Computed values

YCu4Zn2 in I4/mmm by MS0 => calculated band gap 0.00 eV